{"compound": "cubic CuMn₅S₈", "space_group": "F4̄3m, #216", "system": "neutral native copper interstitial (Cuᵢ), supercell of 28 atoms", "method": "HISS", "remark": "doubtful: the run may have ended in a false, metastable or unconverged electronic or spin state", "net spin magnetization integrated over the cell [Bohr magnetons]": 19}
{"compound": "Rb2BaO2", "space_group": "C2/m", "system": "Cl substituting for O, 1 in 14", "method": "DFT-PBEsol", "remark": "doubtful", "net spin magnetization integrated over the cell [Bohr magnetons]": 0.000, "maximum site-projected spin moment [Bohr magnetons]": 0.000}
{"compound": "wolframite-type magnesium tungstate", "system": "rhodium-for-tungsten substitution (Rh_W), sublattice concentration 1/8", "method": "DFT-PBEsol", "net spin magnetization integrated over the cell [Bohr magnetons]": 3, "maximum site-projected spin moment [Bohr magnetons]": 1.108}
{"compound": "cubic zinc sulfide", "system": "arsenic-for-zinc substitution (As_Zn), sublattice concentration 1/27", "method": "DFT-r2SCAN", "net spin magnetization integrated over the cell [Bohr magnetons]": 1, "maximum site-projected spin moment [Bohr magnetons]": 0.378}
{"compound": "triclinic CrGe₂F₆", "space_group": "P1̄, #2", "system": "neutral fluorine vacancy (V_F) (site 2 of 3), supercell of 36 atoms", "method": "BEEF-vdW", "net spin magnetization integrated over the cell [Bohr magnetons]": 15, "maximum site-projected spin moment [Bohr magnetons]": 3.725}
{"compound": "monoclinic ScAs₃S₆", "space_group": "P2₁/m, #11", "system": "silicon-for-arsenic substitution (Si_As) (site 3 of 3), sublattice concentration 1/12", "method": "SCAN+rVV10", "net spin magnetization integrated over the cell [Bohr magnetons]": 1, "maximum site-projected spin moment [Bohr magnetons]": 0.189}
{"compound": "cubic potassium tantalate", "system": "tungsten-for-tantalum substitution (W_Ta), sublattice concentration 1/8", "method": "DFT-HSE06", "remark": "doubtful", "net spin magnetization integrated over the cell [Bohr magnetons]": 0.500, "maximum site-projected spin moment [Bohr magnetons]": 0.207}
{"compound": "Al3BP3As", "space_group": "Pmm2", "system": "Se substituting for As, 1 in 4", "method": "DFT-r2SCAN", "remark": "doubtful", "net spin magnetization integrated over the cell [Bohr magnetons]": 0.295, "maximum site-projected spin moment [Bohr magnetons]": 0.008}